Computed values

ordered Ge₀.₅Si₀.₅O₂ (space group Cmmm, orthorhombic), neutral oxygen vacancy (next to 1 Ge and 2 Si), under +1.6% of biaxial strain in the (001) plane ({001} on the underlying tetragonal axes), 24-atom cell, from the pure elements by LDA (remark: doubtful: it includes the strain energy of another functional's geometry) => defect formation energy 5.01 eV
CoAgCu₂Al₆ (space group P3m1, trigonal), neutral cobalt on the copper site (next to 8 Al and 3 Co), 30-atom cell, from the pure elements by PBEsol (remark: doubtful) => defect formation energy -0.82 eV
ordered BaZr₀.₅Ti₀.₅O₃ (space group Fm3̄m, cubic), neutral barium vacancy, 40-atom cell, from the pure elements by WC (remark: doubtful: it includes the strain energy of another functional's geometry) => defect formation energy 8.82 eV
tetragonal CsAuCl₃ perovskite (space group I4/mmm, tetragonal), neutral interstitial chlorine, 30-atom cell, from the pure elements by PBEsol => defect formation energy 0.60 eV
Mo2Se3Te (space group P3m1), neutral Se-on-Te antisite, under -1.5% of biaxial strain in the (0001) plane, 24-atom cell, from the pure elements by PBE+D3(BJ) => defect formation energy -0.84 eV
Ti₅Ga₄ (space group P6₃/mcm, hexagonal), neutral gallium vacancy (8-fold site), 36-atom cell, Ga-rich by PET-MAD-S 1.6 (machine-learned potential) => defect formation energy 1.13 eV
Sc3Al2N5 (space group R-3m), neutral Sc vacancy (site 1 of 2), 40-atom cell, from the pure elements by LDA (remark: doubtful: it includes the strain energy of another functional's geometry) => defect formation energy 9.90 eV
YTh3 (space group Pm-3m), neutral Th-on-Y antisite, 32-atom cell, Th-rich by PBEsol => defect formation energy -0.01 eV
GaAl₅P₆ (space group P1, triclinic), neutral interstitial oxygen, 48-atom cell, from the pure elements by PBEsol => defect formation energy -1.86 eV
WSSe (space group P3̄m1, trigonal), neutral selenium vacancy, 24-atom cell, from the pure elements by PBE (remark: doubtful: it includes the strain energy of another functional's geometry) => defect formation energy 2.42 eV
SiS2-type BeBr₂, neutral bromine vacancy, 30-atom cell, Be-rich by PET-OMat-S+D3(BJ) (machine-learned potential) => defect formation energy 2.26 eV
Al2AsSb (space group P3m1), neutral As-on-Sb antisite (site 3 of 3), 48-atom cell, from the pure elements by LDA (remark: doubtful: it includes the strain energy of another functional's geometry) => defect formation energy -0.60 eV
YSc₃InN₅ (space group Cm, monoclinic), neutral interstitial lithium, 30-atom cell, from the pure elements by PBEsol => defect formation energy 2.01 eV
GaAl5P3As3 (space group P3m1), neutral Al vacancy (site 2 of 5), 48-atom cell, from the pure elements by SevenNet-0+D3(BJ) (machine-learned potential) => defect formation energy 3.13 eV
TiNbCo₄ (space group F4̄3m, cubic), neutral titanium on the cobalt site, 24-atom cell, from the pure elements by PBE => defect formation energy 0.00 eV
ReRu₃ (space group P6₃/mmc, hexagonal), neutral rhenium vacancy, 24-atom cell, Re-rich by PET-OMAD-S (machine-learned potential) => defect formation energy 3.61 eV
ordered Sn₀.₁₂₅Si₀.₈₇₅ (space group P3m1, trigonal), neutral silicon vacancy (site 1 of 7), 32-atom cell, Sn-rich by PBEsol => defect formation energy 3.12 eV
Pt (space group Fm3̄m, cubic), neutral interstitial platinum, 27-atom cell, from the pure elements by PBE => defect formation energy 7.75 eV
Ba2YCu3O8 (space group P4/mmm), neutral Cu vacancy (6-fold site), 28-atom cell, from the pure elements by LDA (remark: doubtful: it includes the strain energy of another functional's geometry) => defect formation energy 4.74 eV
hexagonal H₂CdO₂, neutral oxygen vacancy, under +1% of biaxial strain in the (0001) plane (on the ordered crystal's own axes), 45-atom cell, from the pure elements by MACE-MPA-0+D3(BJ) (machine-learned potential) => defect formation energy 3.93 eV
ordered LiTa₀.₅Nb₀.₅S₃ (space group R3, rhombohedral), neutral lithium vacancy (site 1 of 2), 30-atom cell, from the pure elements by optB86b-vdW (remark: doubtful: it includes the strain energy of another functional's geometry) => defect formation energy 3.15 eV
GaAl4Sb5 (space group Cm), neutral Sb-on-Al antisite (site 2 of 2), 50-atom cell, from the pure elements by PBE (remark: doubtful: it includes the strain energy of another functional's geometry) => defect formation energy 1.75 eV
Li2PdH4 (space group I4/mmm), neutral H vacancy, 28-atom cell, from the pure elements by revTPSS (remark: doubtful: it includes the strain energy of another functional's geometry) => defect formation energy 1.06 eV
LaNi₂Si (space group R3̄m, rhombohedral), neutral silicon vacancy, 32-atom cell, from the pure elements by PET-OMat-S (machine-learned potential) => defect formation energy 3.24 eV